First-principles data

- Ge–H bond rupture by F⁻(aq) in the Ge model cluster GeH(GeH3)2–H, 2 more waters included explicitly, 1 mol dm⁻³ etchant, proceeds directly with no adduct: ωB97M-V/SMD//B3LYP-D4 (remark: this method missed its lab check) relative Gibbs energy of the pre-reactive complex (25 °C, separated reactants as zero) 29.4 kJ/mol, transition-state Gibbs energy with respect to the separated reactants at 25 °C (Ge-F bond forming, Ge-H bond breaking, hydrogen transfer) 165.4 kJ/mol, Gibbs energy ΔG of the post-reactive complex relative to the reactants at infinite separation (25 °C) 40.0 kJ/mol
- the gas-phase dissociative ionization e⁻ + Ru(C2H4)(CO) → Ru(CO)⁺ + C2H4 + 2 e⁻: ωB97M-V//ωB97X-D3(BJ) (remark: not checked against measurements; unsure, as CCSD(T) disagrees; a ground state's spin is unsure) 0 K thermochemical threshold energy 8.70 eV
- gas-phase dissociative electron attachment e⁻ + ZnCp2 → ZnCp + Cp⁻: B2GP-PLYP-D3(BJ)//ωB97X-D3(BJ) (remark: not checked against measurements) 0 K thermochemical threshold energy 0.72 eV
- O-site N dopant in amorphous InGaZnO (In/Ga/Zn = 10/1/1), oxygen position formerly bound to one gallium (1.84 Å) and two indium atoms (2.04, 2.14 Å): DD-PBE0 (remark: a learned potential made the glass; not checked against measurements, and a related check on crystals missed; a single hole may be bound too weakly; one site in one model) donor ionization energy (0/+) 0.84 eV, acceptor level (−/0) below E_c 0.98 eV, donor level (0/+) above E_v 1.86 eV, acceptor ionization energy (−/0) 1.72 eV
- the gas-phase protolysis MoBr4 + HI → MoBr3I + HBr: ωB97X-D3(BJ) Δ_rS(298 K, 1 bar) 9.2 J/(mol K), zero-point energy correction to the reaction enthalpy 1.4 kJ/mol
- gaseous SnI4⁻, doublet, anion of: tin tetraiodide: ωB97X-D3(BJ) Sn Hirshfeld charge 0.21 e, Hirshfeld q_min(I) -0.31 e, most positive Hirshfeld charge on a single I atom -0.30 e, Hirshfeld spin population on the Sn atom 0.19, lowest Hirshfeld spin population on a single I atom 0.20, most positive spin population of an individual iodine atom from Hirshfeld analysis 0.21
- clean TiN(100) versus NH2/NH-terminated amorphous Si3N4 (4.3 and 4.3 nm⁻², respectively), initial uptake of tricarbonyl(trimethylenemethane)ruthenium after the inhibitor thiophene (100 Pa; a full layer wherever it stays), partial pressure of the precursor: 10 Pa: transition-state theory on r²SCAN+rVV10 (no better than guessing on published processes) (remark: this method missed its lab check on sticking probabilities; first steps on ideal surfaces, not a film's selectivity; one patch of a glass that a learned potential made; the limits are for a further step that takes 1 s or no time; the slab has a lower form; this approach missed its lab check on selectivity) lower-bound estimate of the decadic logarithm of the uptake-rate ratio of TiN(100) to Si3N4 at 150 °C 9.4, lower-bound estimate of the decadic logarithm of the uptake-rate ratio of TiN(100) to Si3N4 at 250 °C 5.3, lower-bound estimate of the decadic logarithm of the uptake-rate ratio of TiN(100) to Si3N4 at 350 °C -7.1, upper estimate of the log10 relative uptake rate, TiN (100) versus Si3N4, at 150 °C 13.4, upper estimate of the log10 relative uptake rate, TiN (100) versus Si3N4, at 250 °C 13.8, upper estimate of the log10 relative uptake rate, TiN (100) versus Si3N4, at 350 °C -3.0
- bare (010) surface of NiSi (space group Pnma, b < a and b < c), Mo atom (in F5Mo; bonded to 5 F, and to Si and Ni of the surface) of reacted MoF6 (split into F4Mo (on Ni and Si) and 2 × F (on Si)), surface coverage 0.89 nm⁻²: RPBE ΔSCF on r²SCAN+rVV10 geometries (remark: not checked against measurements; the thin slab distorts; the surface is metastable, as it has a lower form; other products may be lower; less sure for a transition metal in a compound) molybdenum 3d5/2 core-electron binding energy shift (ΔCEBE) from Mo bonded to 6 F in gaseous MoF6, after addition of the work function of the surface without adsorbate -9.17 eV
- ScSi (space group Cmcm): PBEsol + defect scattering theory (remark: not checked against measurements; this defect holds the excess only below a site fraction of about 5e-15 at 400 °C) ρ_0 per at.% excess Si (dilute limit, Sc vacancies) 79.8 μΩ-cm
- Al(N(CH3)2)Br2 adsorbed on Al-terminated γ-TiAl(110): rev-vdW-DF2 C–N bond distance in the adsorbate 1.48 Å
- CaCu5-type YCu5 (space group P6/mmm): RPBE (remark: not checked against measurements) ρλ along the a axis at constant λ 14.0 ×10⁻¹⁶ Ω m², c-axis ρ₀λ figure of merit in the constant-mean-free-path approximation 6.39 ×10⁻¹⁶ Ω m², (ρ₀λ)_avg, average over transport directions, constant mean free path 10.0 ×10⁻¹⁶ Ω m²
- LiNbO3 (space group R3c), LiNbO3-type phase, stretched in the [10-11] direction under uniaxial stress conditions: r²SCAN elastic modulus E in the small-strain limit 179 GPa